Computed values

C5H5Br2N (Pca21), at 1.5 GPa by GW (G₀W₀@r2SCAN) -> calculated lowest direct band-gap energy E_dir 4.952 eV
CoNiSi (#194) by DFT (PBEsol) -> volume per atom 10.5 Å^3/atom